Calculated properties

BaTa3O8 [C2/m, #12] was studied in GGA-PBEsol, where its volume per atom equals 17.4 A^3/atom.
Within HSE06+D3(BJ), Cu2Te (copper(I) telluride) [Cmcm, #63] (remark: doubtful: it relaxed to a cell whose proportions differ from the given one's by over 8%) is found to have an E_form of 0.03 eV atom⁻¹. Measurements on Cu2Te (phase not stated) find a formation enthalpy of -10 kcal/mol (298 K).